Within HSE06@PBE, BaPbHf2O6 in P4/mmm, No. 123 (shear strain of +5.4% between the [100] and [001] directions) is found to have a calculated E_g^dir of 4.825 eV.

PbH4 in Cmcm, No. 63 (fixed SnH4 cell) was studied in DFT-PBEsol, where its mean nearest-neighbour distance equals 1.097 angstrom and its average of the 3 shortest interatomic distances from the Pb site equals 2.658 angstrom.

SnGeO3 in C2/m, No. 12 (under biaxial strain of +1.5% in the (001) plane, other dimensions fixed) was studied in PBE0@PBE, where its calculated bandgap energy equals 2.01 eV.

germanium dioxide (GeO2) in C2, No. 5 was studied in DFT (LDA), where its calculated E_g^dir equals 3.938 eV. In experiments on GeO2 (rutile, P42/mnm), the band gap is 4.68 eV.